First-principles data

1. In3GaSe3S (P3m1), N substitutional on S, ε_biaxial = -3%, strain plane (0001) in the ordered-cell basis, doping level 1/4: DFT-LDA (remark: doubtful: the moment doesn't fit the electron count, so bands are partly filled on this k-mesh) total spin moment m_s of the cell 0.556 μ_B, maximum site-projected spin moment 0.214 μ_B